Relaxed structures from a DFT study of RhCl2 adsorbed on Al/Rh-terminated RhAl(110) precovered with 5.9 AlCl per nm²

They can include metastable forms and reference structures, such as a clean host or a free molecule. Learned potentials proposed many of the starting structures, and made any amorphous part.

A slab (Al38Cl8Rh33), relaxed in rev-vdW-DF2 with the first 32 atoms held:
79
Lattice="10.3569 0 0 -3.4523 9.7646 0 0 0 22.5" pbc="T T F"
Rh 0.863 1.221 6
Al 3.452 1.221 6
Rh 6.042 1.221 6
Al 8.631 1.221 6
Al 0 3.662 6
Rh 2.589 3.662 6
Al 5.178 3.662 6
Rh 7.768 3.662 6
Rh -0.863 6.103 6
Al 1.726 6.103 6
Rh 4.315 6.103 6
Al 6.905 6.103 6
Al -1.726 8.544 6
Rh 0.863 8.544 6
Al 3.452 8.544 6
Rh 6.042 8.544 6
Al 0 0 8.114
Rh 2.589 0 8.114
Al 5.178 0 8.114
Rh 7.768 0 8.114
Rh -0.863 2.441 8.114
Al 1.726 2.441 8.114
Rh 4.315 2.441 8.114
Al 6.905 2.441 8.114
Al -1.726 4.882 8.114
Rh 0.863 4.882 8.114
Al 3.452 4.882 8.114
Rh 6.042 4.882 8.114
Rh -2.589 7.324 8.114
Al 0 7.324 8.114
Rh 2.589 7.324 8.114
Al 5.179 7.324 8.114
Rh 0.842 1.191 10.236
Al 3.44 1.204 10.242
Rh 6.024 1.233 10.181
Al -0.012 3.645 10.242
Rh 2.589 3.662 10.194
Al 5.19 3.678 10.242
Rh 7.768 3.661 10.188
Rh -0.846 6.091 10.181
Al 1.738 6.119 10.242
Rh 4.336 6.132 10.236
Rh 0.863 8.544 10.188
Al 8.629 1.194 10.285
Al 6.906 6.13 10.284
Al -1.751 8.534 10.285
Rh 6.041 8.544 10.252
Al 3.477 8.554 10.284
Al 5.255 0.055 12.226
Al 1.703 2.409 12.214
Al 6.878 2.351 12.227
Al 3.474 4.914 12.213
Al -1.699 4.972 12.226
Al -0.076 7.268 12.226
Rh 7.761 0.005 12.378
Rh 4.252 2.486 12.438
Rh 0.926 4.837 12.438
Rh -2.582 7.319 12.378
Rh 2.449 7.341 12.45
Al 0.068 0.096 12.503
Rh 9.43 2.567 12.452
Rh 6.105 4.756 12.451
Al 5.109 7.225 12.503
Rh -0.723 9.746 12.453
Rh 6.04 8.542 14.21
Al 7.766 3.665 14.347
Al 0.86 8.544 14.347
Al 3.187 1.395 14.377
Al 0.252 3.47 14.377
Al 4.925 3.855 14.376
Al 1.992 5.929 14.375
Cl 7.736 0.031 15.064
Cl -2.55 7.304 15.066
Cl 1.555 2.2 15.832
Cl 3.618 5.118 15.834
Cl 4.353 0.376 16.059
Cl 6.273 3.1 16.061
Cl -1.097 4.23 16.059
Cl 0.831 6.948 16.061

A slab (Al38Cl8Rh33), relaxed in rev-vdW-DF2 with the first 32 atoms held:
79
Lattice="10.3569 0 0 -3.4523 9.7646 0 0 0 22.5" pbc="T T F"
Rh 0.863 1.221 6
Al 3.452 1.221 6
Rh 6.042 1.221 6
Al 8.631 1.221 6
Al 0 3.662 6
Rh 2.589 3.662 6
Al 5.178 3.662 6
Rh 7.768 3.662 6
Rh -0.863 6.103 6
Al 1.726 6.103 6
Rh 4.315 6.103 6
Al 6.905 6.103 6
Al -1.726 8.544 6
Rh 0.863 8.544 6
Al 3.452 8.544 6
Rh 6.042 8.544 6
Al 0 0 8.114
Rh 2.589 0 8.114
Al 5.178 0 8.114
Rh 7.768 0 8.114
Rh -0.863 2.441 8.114
Al 1.726 2.441 8.114
Rh 4.315 2.441 8.114
Al 6.905 2.441 8.114
Al -1.726 4.882 8.114
Rh 0.863 4.882 8.114
Al 3.452 4.882 8.114
Rh 6.042 4.882 8.114
Rh -2.589 7.324 8.114
Al 0 7.324 8.114
Rh 2.589 7.324 8.114
Al 5.179 7.324 8.114
Rh 0.834 1.219 10.249
Al 3.442 1.214 10.239
Rh 6.008 1.2 10.224
Rh 2.6 3.648 10.202
Rh 7.769 3.659 10.195
Rh -0.828 6.115 10.191
Al 1.738 6.099 10.196
Rh 4.368 6.086 10.204
Al 6.908 6.096 10.242
Rh 6.04 8.547 10.234
Al -1.737 8.556 10.238
Rh 0.841 8.562 10.207
Al 3.485 8.553 10.249
Al 8.613 1.204 10.286
Al -0.013 3.663 10.252
Al 5.201 3.652 10.258
Al 6.87 2.312 12.243
Al 3.487 4.882 12.235
Al -1.664 5.029 12.244
Rh 2.575 7.263 12.235
Al 1.705 2.452 12.264
Rh -2.548 7.347 12.293
Al 0.026 7.328 12.348
Rh 2.614 0.009 12.444
Al -0.03 0.149 12.437
Rh 0.931 4.89 12.423
Al 1.736 9.678 12.396
Rh 4.277 9.729 12.389
Rh 4.27 2.427 12.481
Rh 9.417 2.608 12.467
Rh 6.14 4.74 12.481
Al 5.173 7.172 12.467
Rh 5.998 8.584 14.185
Al 7.755 3.671 14.335
Al 1.977 6.234 14.34
Al -1.856 8.507 14.305
Al 0.244 3.584 14.379
Al 4.909 3.863 14.404
Al 3.297 1.271 14.466
Cl 4.06 9.702 14.972
Cl 1.495 2.36 15.777
Cl 3.63 5.192 15.752
Cl 6.297 3.104 16.04
Cl -1.166 4.465 15.96
Cl 0.866 7.076 15.964
Cl 4.139 0.586 16.299
Cl -2.793 8.269 16.25

A slab (Al38Cl6Rh32), relaxed in rev-vdW-DF2 with the first 32 atoms held:
76
Lattice="10.3569 0 0 -3.4523 9.7646 0 0 0 22.5" pbc="T T F"
Rh 0.863 1.221 6
Al 3.452 1.221 6
Rh 6.042 1.221 6
Al 8.631 1.221 6
Al 0 3.662 6
Rh 2.589 3.662 6
Al 5.178 3.662 6
Rh 7.768 3.662 6
Rh -0.863 6.103 6
Al 1.726 6.103 6
Rh 4.315 6.103 6
Al 6.905 6.103 6
Al -1.726 8.544 6
Rh 0.863 8.544 6
Al 3.452 8.544 6
Rh 6.042 8.544 6
Al 0 0 8.114
Rh 2.589 0 8.114
Al 5.178 0 8.114
Rh 7.768 0 8.114
Rh -0.863 2.441 8.114
Al 1.726 2.441 8.114
Rh 4.315 2.441 8.114
Al 6.905 2.441 8.114
Al -1.726 4.882 8.114
Rh 0.863 4.882 8.114
Al 3.452 4.882 8.114
Rh 6.042 4.882 8.114
Rh -2.589 7.324 8.114
Al 0 7.324 8.114
Rh 2.589 7.324 8.114
Al 5.179 7.324 8.114
Rh 0.843 1.192 10.236
Rh 6.003 1.248 10.172
Rh 2.589 3.662 10.206
Rh 7.768 3.662 10.215
Rh -0.825 6.076 10.172
Rh 4.336 6.132 10.237
Rh 0.863 8.544 10.215
Rh 6.042 8.544 10.207
Al 3.435 1.201 10.254
Al 8.63 1.204 10.259
Al -0.012 3.639 10.254
Al 5.191 3.685 10.254
Al 1.744 6.122 10.254
Al 6.905 6.12 10.259
Al -1.742 8.538 10.259
Al 3.468 8.55 10.259
Al 5.291 0.068 12.245
Al 6.877 2.313 12.243
Al 1.69 2.39 12.219
Al 3.488 4.933 12.219
Al -1.699 5.011 12.245
Al -0.112 7.255 12.243
Rh 7.713 7.362 12.284
Rh 4.37 9.726 12.284
Rh 4.25 2.486 12.446
Rh 0.927 4.836 12.446
Al 0.021 0.03 12.506
Rh 9.426 2.548 12.508
Rh 6.11 4.775 12.509
Al 5.157 7.293 12.506
Rh 2.465 7.352 12.509
Rh -0.74 9.736 12.508
Al 7.768 3.659 14.312
Al 0.86 8.543 14.312
Al 3.194 1.406 14.39
Al 0.261 3.48 14.39
Al 4.917 3.843 14.39
Al 1.984 5.917 14.39
Cl 1.572 2.224 15.869
Cl 3.602 5.094 15.872
Cl 4.391 0.366 16.053
Cl 6.295 3.059 16.054
Cl -1.119 4.262 16.053
Cl 0.786 6.955 16.054
